Calculated properties

With ωB97M-V//PBE0-D3(BJ), we obtain for the gas-phase reaction BF3(NHMe2) → BF3 + HNMe2 (remark: this method missed its lab check) a bond dissociation enthalpy (BDE) at 298 K of 118.4 kJ mol⁻¹, a reaction Gibbs free energy at 298 K and 1 bar of 68 kJ mol⁻¹, a reaction Gibbs free energy at 500 K and 1 bar of 34 kJ mol⁻¹ and a reaction Gibbs free energy at 700 K and 1 bar of 0.0 kJ mol⁻¹. With ωB97M-V//ωB97X-D3(BJ) (ωB97X-V for some structures), we obtain for the reaction WOF$_4$(g) + SiH$_4$(g) → WO(SiH$_3$)F$_3$(g) + HF(g) (remark: not checked against measurements) an enthalpic barrier at 298 K from infinitely separated reactants along the singlet reaction path of 192.8 kJ mol⁻¹. Calculations on the gas-phase dissociative electron attachment e⁻ + iPr-fmd → CH3CHNCHNCH(CH3)2⁻ + CH3 (parent molecule: the neutral radical of the N,N'-diisopropylformamidinato ligand) with B2GP-PLYP-D3(BJ)//ωB97X-D3(BJ) (remark: not checked against measurements) yield a thermochemical threshold at 0 K of 0.99 eV. With transition-state theory on r2SCAN+rVV10, we obtain for the reaction Mo(PhEt)* + H2 → Mo(H2)* + PhEt (with further changes of bonds, with the co-reactant's H-H bond parted) on amorphous Si3N4 with 4.3 NH2 and 4.3 NH per nm², carrying the product of Mo(PhEt)2 → Mo(PhEt)* + PhEt (1.16 nm² supercell, gas pressure 10 Pa) (remark: not checked against measurements; its edge-sharing tetrahedra may be unusually reactive; one patch of a glass that a learned potential made; other bonds change too; the precursor's own reaction is doubtful; the slab has a lower form) an E$_a$ for desorption of the gaseous product (Arrhenius, 250 °C) of 0.51 eV, a log10 of the prefactor of desorption of the gaseous product in s⁻¹ at 250 °C of 17.3 and a decadic logarithm of the rate constant for release of the gaseous product from the surface in s⁻¹ at 250 °C of 12.4. With HSE06 on r2SCAN geometries, we obtain for an O atom (bonded to 4 In; 2.75 Å from the defect) at an O vacancy holding two H (charge 0; as two H on metals; the missing O was bonded to 4 In; nearest metals In at 2.1 Å, In at 2.4 Å, In at 2.7 Å, In at 2.8 Å and In at 3.5 Å) in In$_2$O$_3$ in the amorphous phase (remark: such values missed their lab check; a learned potential made the glass; includes a lasting rearrangement of the glass) a ¹⁷O quadrupole coupling C_Q (eQV_zz/h) of 4.05 MHz. Calculations on an O atom (bonded to 3 In and 1 Zn at 2.03 to 2.16 Å) in amorphous In-Zn oxide (In:Zn = 2:1) (defect-free, quenched sample 1) with LAK on r2SCAN geometries (remark: such values missed their lab check; a learned potential made the glass; the sign means little, as η is near 1) yield a ¹⁷O quadrupole coupling C_Q (eQV_zz/h) of -2.81 MHz. Calculations on the reaction SnCl4(g) → SnCl3* + Cl* (dissociative adsorption) at two bonded surface atoms (bare Si and bare Si) on H/Si(110) surface, H-covered everywhere but the reaction site (1.25 nm² surface cell) with r2SCAN+rVV10 yield a Sn-Si bond length of the newly formed bond in the product of 2.64 Å and a Cl-Si bond length of the newly formed bond in the product of 2.08 Å. Calculations on an O vacancy near the interface of amorphous Al$_2$O$_3$ on the (001) surface of bixbyite In$_2$O$_3$ (5.2 Å into the amorphous Al2O3 from interface 1, total charge +1, reaction: H in the O vacancy → the vacancy + H on a nearby anion) with hybrid DFT (HSE06) (remark: one path at one site in one model; may include a change elsewhere in the stack; the products have a lower arrangement; not checked against measurements) yield a reverse energy barrier of 0.23 eV and an energy of reaction (final minus initial state) of 2.20 eV. Calculations on trigonal In$_3$Pt$_2$ [P-3m1, no. 164] (DFT-r2SCAN optimised crystal structure) with r2SCAN+SOC + Boltzmann transport with a constant mean free path (remark: not checked against measurements) yield a [ρ(B) − ρ(0)]/ρ(0) (orbital, B ⊥ J, mean of three axes, Bλ = 100 T nm) of 0.73 %, a [ρ(B) − ρ(0)]/ρ(0) (orbital, B ⊥ J, mean of three axes, Bλ = 1000 T nm) of 24 %, an orbital contribution to the longitudinal magnetoresistance at Bλ = 100 T nm, averaged over x, y and z of 0.31 % and an orbital contribution to the longitudinal magnetoresistance at Bλ = 1000 T nm, averaged over x, y and z of 8.5 %. Calculations on silicon replacing phosphorus in InP (indium monophosphide) (charge -1, atom: P with 4 In at 2.54 to 2.58 Å, 4.2 Å from the defect) with r2SCAN ΔSCF (remark: such values missed their lab check, which had only other elements; one k-point can split like atoms by about 0.3 eV) yield a P 2p core-level shift (CLS) referenced to the ideal bulk crystal of -0.29 eV, an initial-state contribution to the P 2p core-level shift relative to the perfect crystal of -0.29 eV and a final-state contribution to the P 2p core-level shift relative to the perfect crystal of 0.00 eV. With harmonic transition-state theory on optB88-vdW//rev-vdW-DF2, we obtain for the reaction CCC* → C2* + C* on Si-terminated tetragonal MoSi2(112) (remark: the same calculation in rev-vdW-DF2 missed its lab check on barriers; the surface itself rearranges) a log10 of the forward rate coefficient in s⁻¹ at 200 °C of -5.5, a log10 of the forward rate coefficient in s⁻¹ at 300 °C of -2.3, a log10 of the forward rate coefficient in s⁻¹ at 400 °C of 0.0 and a log10(k$_{rev}$/s⁻¹) at 300 °C, per site at unit coverages of 7.0. With r2SCAN+rVV10, we obtain for the reaction MoO2Cl* + H2 → MoHOCl(OH)* on amorphous MoO3 with 4.1 OH per nm² (a model of molybdenum's native oxide), carrying the product of O-H* + MoO2Cl2 → O-MoO2Cl* + HCl (1.46 nm² supercell) (remark: one patch of a glass that a learned potential made; the precursor's own reaction is doubtful) an atoms-in-molecules (AIM) charge of the reacting Mo atom at the transition state of 2.57 e and an atoms-in-molecules (AIM) charge of the reacting O atom at the transition state of -0.87 e.